At the harmonic transition-state theory on RPBE//rev-vdW-DF2 level, the loss of one N atom from adsorbed HCN to the Co/Si-terminated CoSi2(110) surface, leaving CH* and N* shows a base-10 logarithm of the forward reaction rate constant in s⁻¹ at 200 °C of 1.5, a base-10 logarithm of the forward reaction rate constant in s⁻¹ at 300 °C of 3.6, a base-10 logarithm of the forward reaction rate constant in s⁻¹ at 400 °C of 5.0, a log10 of the reverse rate constant in s⁻¹ at 300 °C, per site at unit coverages of 2.1 and a reactive sticking coefficient at 300 °C (log10) of -7.2.

At the harmonic transition-state theory on rev-vdW-DF2 level, the reaction CH3C(CH)C(CH2)CH3* → CH3C(C)C(CH2)CH3* + H* on Ru(10-15) (remark: this method missed its lab check on barriers) shows a base-10 logarithm of the forward reaction rate constant in s⁻¹ at 200 °C of 11.9, a base-10 logarithm of the forward reaction rate constant in s⁻¹ at 300 °C of 12.2, a base-10 logarithm of the forward reaction rate constant in s⁻¹ at 400 °C of 12.4 and a log10 of the reverse rate constant in s⁻¹ at 300 °C, per site at unit coverages of 4.8.